{"compound": "RuRh4Pt4", "space_group": "I4/mmm", "method": "PET-OMat-S (machine-learned potential)", "remark": "without LO-TO splitting", "highest phonon wavenumber at q = 0 (without LO–TO splitting) [cm^-1]": 210}
{"compound": "W4PtCuAl10", "space_group": "I4/mmm", "method": "DFT-PBEsol", "C33 [GPa]": 303.3, "C44 [GPa]": 98.76, "VRH Poisson's ratio": 0.261}
{"compound": "ordered HfAs0.5P0.5", "space_group": "R-3m", "method": "DFT-PBEsol", "remark": "without LO-TO splitting", "highest phonon wavenumber at q = 0 (without LO–TO splitting) [cm^-1]": 372}
{"compound": "SrGaAlSe4", "space_group": "P4/nbm", "method": "TASK", "electron effective mass [m0]": 0.33}